Calculated properties

Crystal & Symmetry & Method & Density of states within about 0.2 eV of the Fermi level [states/eV per atom] \\
\hline
Au5Zn2Ga2 & C2/m & r²SCAN & 0.269 \\